Calculated properties

[DFT (PBE)] TaWSSe₃ (space group P3m1) (remark: doubtful: it includes the strain energy of another functional's geometry): E_form = -0.7 eV per atom
[PET-MAD-S 1.6 (machine-learned potential)] TiMoSe₄ (space group P3̄m1) (remark: doubtful: it includes the strain energy of another functional's geometry): E_form = -0.9 eV per atom